DFT results

formula & space group & method & result \\
\hline
orthorhombic Cs$_{2}$NaLuBi$_{2}$ & Ibam & r2SCAN+rVV10 & field gradient Vzz (Bi) 20.5 ×10²¹ V/m²; field gradient's asymmetry (Bi) 0.11; quadrupole coupling size (Bi) 210 MHz; highest NQR line (Bi) 34.9 MHz \\
monoclinic KPbCuCl$_{6}$ & C2 & r2SCAN+rVV10 & energy of formation -1.22 eV/atom \\
triclinic LaVN$_{3}$ & P1 & DFT (r2SCAN) & electrons per atom (filled shells, N 2p) 3.8; band centre from the valence band top (filled shells, N 2p) -3.24 eV \\
orthorhombic LiAgSnBr$_{4}$ & Imma & r2SCAN+rVV10 & nearest neighbours (Li–Br) 2.52 Å; nearest neighbours (Ag–Br) 2.85 Å; nearest neighbours (Sn–Br) 2.96 Å \\
L12 LaSn$_{3}$ & Pm$\bar{3}$m & DFT (r2SCAN) & interband ε2 (3 eV) 12; interband ε2 (5 eV) 6.1 \\
orthorhombic CaMg$_{2}$CrN$_{4}$ & Pmn2$_{1}$ & DFT (r2SCAN) & electrons per atom (filled shells, Cr 3d) 4.2; band centre from the valence band top (filled shells, Cr 3d) -3.35 eV; electrons per atom (filled shells, N 2p) 4.5; band centre from the valence band top (filled shells, N 2p) -2.08 eV \\
tetragonal Zr$_{4}$NiCu & I422 & DFT (r2SCAN) & width of hyperbolic range 0.00 eV; mean interband ε2 from 800 to 2500 nm 64 \\
orthorhombic V$_{4}$Cr$_{3}$Ni & Pmmm & DFT (r2SCAN) & interband ε2 (0.5 eV) 53; interband ε2 (0.75 eV) 36; interband ε2 (1 eV) 30; interband ε2 (1.25 eV) 27; interband ε2 (1.5 eV) 26; interband ε2 (2 eV) 24 \\
orthorhombic YRh$_{4}$Si$_{2}$ & Pnma & DFT (r2SCAN) & elastic constant (C44) 120 GPa; elastic constant (C55) 56.5 GPa; elastic constant (C66) 79.6 GPa \\
orthorhombic SrIn$_{2}$Se$_{4}$ & Cccm & r2SCAN + spin-orbit coupling & valence spin splitting 0.00 meV; valence spin splitting coefficient α 0.00 eV Å; conduction spin splitting 0.00 meV; conduction spin splitting coefficient α 0.00 eV Å \\
cubic Li$_{2}$PdGa & F$\bar{4}$3m & DFT (r2SCAN) & interband ε2 (0.5 eV) 31; interband ε2 (0.75 eV) 36; interband ε2 (1 eV) 28; interband ε2 (1.25 eV) 14; interband ε2 (1.5 eV) 6.1; interband ε2 (2 eV) 2.9 \\
tetragonal MnCo$_{5}$Al$_{4}$ & P4/mmm & DFT (r2SCAN) & resistivity times mean free path along worst axis 38.1 ×10⁻¹⁶ Ω m²; spin polarisation of current 10 % \\
tetragonal HfTiNbPt & P4mm & DFT (r2SCAN) & interband ε2 (3 eV) 12; interband ε2 (5 eV) 10 \\
orthorhombic Ag$_{2}$ZnSiS$_{4}$ & Pmn2$_{1}$ & DFT (r2SCAN) & elastic constant (C44) 15.6 GPa; elastic constant (C55) 18.5 GPa; elastic constant (C66) 15.9 GPa \\
triclinic KLi$_{2}$MnBr$_{6}$ & P$\bar{1}$ & r2SCAN+U+rVV10 & nearest neighbours (Mn–Br) 2.49 Å; nearest neighbours (Li–Br) 2.58 Å; nearest neighbours (K–Br) 3.21 Å \\
rhombohedral CrBr$_{3}$ & - & r2SCAN+U+rVV10 & electron density of states mass 8.8 m_e; effective density of conduction states at 300 K 6.5e+20 per cm³; distance to the next conduction band of its spin 0.00 eV; distance to the conduction bottom of the other spin 1.27 eV; hole mass 5.2 m_e; hole density of states mass 8.5 m_e \\
PbSn3Se4 & Cmmm & r2SCAN+rVV10 & colour CIELAB (L*) 83; colour CIELAB (a*) -2; colour CIELAB (b*) -2; colour CIELAB (C*) 2 \\
trigonal ScHfCu$_{2}$Ge$_{2}$ & P3m1 & DFT (r2SCAN) & interband ε2 (0.5 eV) 18; interband ε2 (0.75 eV) 16; interband ε2 (1 eV) 19; interband ε2 (1.25 eV) 17; interband ε2 (1.5 eV) 21; interband ε2 (2 eV) 28 \\
ZrPt5As & P4/mmm & DFT (r2SCAN) & mean Bader charge (Zr) 2.00 e; mean Bader charge (Pt) -0.47 e; mean Bader charge (As) 0.35 e \\
cubic HfZr$_{3}$N & Pm$\bar{3}$m & DFT (r2SCAN) & volume 18.8 Å³/atom \\
tetragonal RbCaBi & P4/nmm & r2SCAN+rVV10 & distance to the next valence band 0.05 eV \\
monoclinic KSrPtO$_{3}$ & C2/m & DFT (r2SCAN) & states at the Fermi level per eV per atom of its element (Sr 4d) 0.056; states at the Fermi level per eV per atom of its element (Pt 5d) 1.08; states at the Fermi level per eV per atom of its element (O 2p) 0.49 \\
monoclinic Tl(NH$_{3}$)$_{2}$Br & C2/c & r2SCAN+rVV10 & energy of formation -0.47 eV/atom \\
monoclinic Sr$_{8}$MgAu$_{2}$ & C2/m & DFT (r2SCAN) & nearest neighbours (Sr–Au) 3.28 Å; nearest neighbours (Sr–Mg) 3.63 Å \\